Crystal & Symmetry & Functional & Theoretical E$_{gap}$ [eV] & lab value \\
\hline
orthorhombic LuFeO3 & Pnma & HSE06 & 2.18 & optical gap = 2.06 eV (orthorhombic perovskite, powder, UV-visible absorbance) \\